trigonal yttrium oxyfluoride(0001) surface by r2SCAN+D4 → surface formation energy 0.62 J/m2
Ni7Ga8 (Pm-3m, no. 221) by DFT (r2SCAN) → volume per atom 12.5 Å3/atom
ScNiSi3(111) surface (Cmmm, no. 65), NM calculation by DFT (r2SCAN) → work function Φ 4.24 eV
Tb5Ni2In (I4/mcm) by BEEF-vdW (remark: 4f moments left out) → total magnetic moment per atom 0.00 μB per atom
NaInP2O7 (P21/c, no. 14) by evGW0 → theoretical band gap 7.87 eV
BaBr2·2H2O (P4/nmm) by DFT (r2SCAN) → theoretical minimum direct band gap 4.71 eV
La2Ir3Ga(01-12) surface (R-3m, no. 166) by DFT (r2SCAN) → surface formation energy 1.25 J/m2
LaNiIn2 (Cmcm) by DFT (r2SCAN) → formation energy per atom -0.52 eV atom⁻¹
Ag3Te2S(100) surface (Cmcm, no. 63) by RPBE → H adsorption energy (RPBE) -0.30 eV, S adsorption energy (RPBE) 0.60 eV, ΔE_H* − ΔE_S* (RPBE) -0.90 eV
MoSi2-type Ti2Pd (I4/mmm, no. 139) by r2SCAN+rVV10 → density 7.09 g cm⁻³, decomposition energy ΔE_d (compound minus competing phases) -31 meV atom⁻¹, cohesive energy E_c 5.21 eV atom⁻¹, total density of states (TDOS) at E_F 0.57 per eV per atom
ScGaS3 (P-3m1) by r2SCAN+D4 → formation energy per atom -1.48 eV atom⁻¹
Si, doped with 10^20.4 cm⁻³ Ga, grown at 900 °C by our DFT code (r2SCAN) → log10 p (cm^-3) 20.40, acceptor ionization energy E_A 0.0398 eV, supersaturation in energy terms 0.158 eV
SrNiSi (Pnma, no. 62) by DFT (r2SCAN) → density 4.39 g cm⁻³, decomposition energy ΔE_d (compound minus competing phases) 13 meV atom⁻¹, cohesive energy E_c 4.24 eV atom⁻¹, total density of states (TDOS) at E_F 0.52 per eV per atom
MgNiGa2 (Cmcm), (112) surface, no spin by DFT (r2SCAN) → work function Φ 4.23 eV
CsSiBr3 (P21/m, no. 11) by DD-RSH-CAM with spin-orbit coupling → theoretical band gap 5.32 eV
CsAu4InS4 (P-421c, no. 114) by r2SCAN+rVV10 → formation energy per atom -0.46 eV atom⁻¹
YCuSe2 (P3m1, no. 156) by hybrid DFT (HSE06) → theoretical band gap 2.00 eV
ZrTa4Si4 (P21, no. 4), NM calculation by r2SCAN+rVV10 → density 10.76 g cm⁻³, cohesive energy E_c 7.21 eV atom⁻¹, total density of states (TDOS) at E_F 0.445 per eV per atom
NbGaB (Cmcm, no. 63) by DFT (r2SCAN) → formation energy per atom -0.48 eV atom⁻¹
Sr2TiGeO6 (Fm-3m, no. 225) by r2SCAN+rVV10 → total magnetic moment per atom 0.00 μB per atom
CsInZr2O6(010) surface (C2/m, no. 12) by r2SCAN+rVV10 → ionisation energy 4.41 eV
MnClF (P4/mmm) by r2SCAN+rVV10 → formation energy per atom -2.21 eV atom⁻¹
gallium-doped germanium grown at 700 °C with a dopant concentration of 10^20 cm⁻³ by VASP (PBEsol with hybrid band edges) (remark: in holes, at the solubility limit) → log₁₀(doping limit/cm⁻³) 20.49
Y3BiO4Br4 (Pmm2, no. 25) by DFT (r2SCAN) → total magnetic moment per atom 0.00 μB per atom
NV⁻ in diamond at (−1.8, −1.8, −1.8)% strain, 1.4% ¹³C by r2SCAN hyperfine tensors → expected number of nuclear memories per defect 0.538
RbNdO2 (R-3m, no. 166), F_O center by a hydrogen-like model (on r2SCAN's band mass) (remark: 4f levels left out) → deepest defect level from the nearest band edge (HSE06) 0.02 eV, E_C − E_D (HSE06) 0.02 eV
GaP, doped with 10^18.5 cm⁻³ Zn, grown at 1000 °C with anion share 0.6 and 10^−2 bar of hydrogen, annealed at 500 °C by VASP (PBEsol with hybrid band edges) → log10 p (cm^-3) 18.35, decimal logarithm of the solubility in atoms per cubic centimetre 19.86, supersaturation in energy terms -0.560 eV
Ca4GeSbF (I4mm, no. 107) by DFT (r2SCAN) → formation energy per atom -1.63 eV atom⁻¹
Ba3La4O9 (R3, no. 146) by DFT (r2SCAN) → density 5.84 g cm⁻³, decomposition energy ΔE_d (compound minus competing phases) 55 meV atom⁻¹, cohesive energy E_c 6.25 eV atom⁻¹
CaNi2Ge2(101) surface (I4/mmm, no. 139), NM calculation by DFT (r2SCAN) → surface formation energy 1.33 J/m2
MgMoN2 (P63/mmc) by DFT (r2SCAN) → density 6.38 g cm⁻³, decomposition energy ΔE_d (compound minus competing phases) -228 meV atom⁻¹, cohesive energy E_c 5.30 eV atom⁻¹
NaYF4 (sodium yttrium fluoride) (P4/nbm, no. 125) by DFT (r2SCAN) → decomposition energy ΔE_d (compound minus competing phases) 17 meV atom⁻¹